Calculated properties

When tetragonal Y₄Zr in No. 87 is calculated with r2SCAN meta-GGA, the V_zz at the Y nucleus is 3.93 ×10²¹ V/m², the yttrium electric field gradient (EFG) asymmetry parameter is 0.45, the V_zz at the Zr nucleus is -1.20 ×10²¹ V/m², the zirconium electric field gradient (EFG) asymmetry parameter is 0.24, the magnitude of C_Q(Zr) is 5.11 MHz and the maximum zirconium nuclear quadrupole resonance (NQR) frequency is 1.51 MHz.
When tetragonal MgMnAs in No. 129 is calculated with r²SCAN+SOC, the MCA constant is 0.015 MJ/m³ and the magnetic anisotropy energy (MAE) is 0.0050 meV per magnetic atom.
We ran r2SCAN meta-GGA on thenardite (Na₂SO₄) (at 300 K) and found that its κ_lat is 2.1 W/(m K), its isotopically pure lattice thermal conductivity is 2.2 W/(m K), its phonon thermal conductivity for a grain size of 100 nm is 1.9 W/(m K), its thermal diffusivity due to phonons is 0.92 mm²/s and its heat-capacity-weighted mean anharmonic linewidth relative to frequency (%) is 3.9.
When tetragonal ordered Ba₀.₂Sr₀.₈Te in No. 139 is calculated with HSE06+SOC, the S (undoped, τ ∝ 1/DOS, 900 K) is -406 μV K⁻¹.
When SrAuZn2In in Imm2 is calculated with r2SCAN meta-GGA, the V_zz at the Au nucleus is -10.3 ×10²¹ V/m² and the gold electric field gradient (EFG) asymmetry parameter is 0.99.
We ran r2SCAN meta-GGA on trigonal AuSbTeO₆ in No. 163 and found that its V_zz at the Au nucleus is -4.94 ×10²¹ V/m², its gold electric field gradient (EFG) asymmetry parameter is 0.00, its magnitude of C_Q(Au) is 65.3 MHz and its maximum gold nuclear quadrupole resonance (NQR) frequency is 32.6 MHz.
We ran r2SCAN meta-GGA on hexagonal Ga₂P₃O₉F₃ in No. 176 (at 300 K) and found that its Γ_4ph as a percentage of Γ_total for heat-carrying phonons is 11 and its percentage of lattice thermal conductivity from wave-like tunnelling is 17.
When the 197Au Mössbauer spectrum of monoclinic ScAu in No. 11 is calculated with r2SCAN meta-GGA, the quadrupole splitting ΔE_Q of Au is 2.60 mm/s, the V_zz at the Au nucleus is 24.5 ×10²¹ V/m² and the gold electric field gradient (EFG) asymmetry parameter is 0.02.
When orthorhombic ordered ZrI₀.₅Br₂.₅ in No. 38 is calculated with r²SCAN+rVV10 shifted to the HSE06 gap, the direct optical absorption coefficient α at λ = 589 nm is 21 per μm.
When a film of GeTe(112̄0) [R3m] on InGaAs₂(100) [P4̄m2] [zincblende (110)] is calculated with r²SCAN+rVV10 with HSE06 band edges (remark: this method missed its lab check), the barrier height for holes going from GeTe to InGaAs₂ is 0.71 eV.
When tetragonal ScAuIn₂ in No. 139 is calculated with r2SCAN meta-GGA, the magnitude of C_Q(Au) is 50.0 MHz and the maximum gold nuclear quadrupole resonance (NQR) frequency is 25.0 MHz.
We ran r2SCAN meta-GGA on tetragonal Ti₂Ni₂Ir₂GaAl in No. 115 and found that its magnitude of C_Q(Ir) is 178 MHz and its maximum iridium nuclear quadrupole resonance (NQR) frequency is 90.1 MHz.
When monoclinic KOsOF₄ in No. 12 is calculated with r2SCAN meta-GGA, the V_zz at the Os nucleus is -34.7 ×10²¹ V/m² and the osmium electric field gradient (EFG) asymmetry parameter is 0.28.
We ran r²SCAN+SOC on cubic Mg₆MnS₈ in No. 225 and found that its orbital magnetic moment of manganese with spins along c is 0.002 μ_B and its Mn orbital magnetic moment (spin quantization axis along a) is 0.002 μ_B.
When tetragonal La₂MgNi₄Ga₃ in No. 115 is calculated with r2SCAN meta-GGA, the 44 component of the elastic stiffness tensor in Voigt notation is 10.7 GPa.
We ran r²SCAN+SOC on tetragonal Ti₂Co₂Zn in No. 127 and found that its orbital magnetic moment of cobalt with spins along c is 0.032 μ_B and its Co orbital magnetic moment (spin quantization axis along a) is 0.030 μ_B.
We ran HSE06+SOC on holes in half-Heusler VCoSn and found that its maximum power factor divided by relaxation time at room temperature is 47 ×10¹⁰ W/(m K² s), its maximum power factor divided by relaxation time at 600 K is 100 ×10¹⁰ W/(m K² s) and its maximum power factor divided by relaxation time at 900 K is 120 ×10¹⁰ W/(m K² s).
We ran r²SCAN+SOC on tetragonal NbFeRh₂ in No. 123 and found that its MCA constant is 0.36 MJ/m³, its magnetic anisotropy energy (MAE) is 0.13 meV per magnetic atom, its μ₀H_a is 1.6 T, its magnetic hardness parameter is 1.22 and its theoretical limit of the magnetic energy product (BH)_max is 60 kJ/m³.
When the 197Au Mössbauer spectrum of tetragonal La₂CoAuC in No. 123 is calculated with r2SCAN meta-GGA, the quadrupole splitting ΔE_Q of Au is -0.12 mm/s, the V_zz at the Au nucleus is -1.11 ×10²¹ V/m² and the gold electric field gradient (EFG) asymmetry parameter is 0.00.
When the 197Au Mössbauer spectrum of tetragonal Co₄AuAl₅ in No. 123 is calculated with r2SCAN meta-GGA, the quadrupole splitting ΔE_Q of Au is 0.57 mm/s, the V_zz at the Au nucleus is 5.00 ×10²¹ V/m² and the gold electric field gradient (EFG) asymmetry parameter is 0.65.
We ran r²SCAN+rVV10 with HSE06 band edges on In2Se3-tet/SiH bilayer (remark: this method failed a lab check: barrier for holes) and found that its barrier height for holes going from SiH to In₂Se₃-tet is -0.070 eV.
When tetragonal Rh₂Pt₉Cu in No. 123 is calculated with r²SCAN+SOC, the orbital magnetic moment of rhodium with spins along c is -0.005 μ_B and the orbital moment μ_L of Rh with magnetisation parallel to [110] is 0.017 μ_B.
When holes in hexagonal ScInO₃ in No. 194 is calculated with r²SCAN+SOC, the maximum power factor divided by relaxation time at 600 K is 76 ×10¹⁰ W/(m K² s) and the maximum power factor divided by relaxation time at 900 K is 85 ×10¹⁰ W/(m K² s).
When tetragonal FeIr₄Al₃ in No. 123 is calculated with r2SCAN meta-GGA, the 66 component of the elastic stiffness tensor in Voigt notation is 69.0 GPa.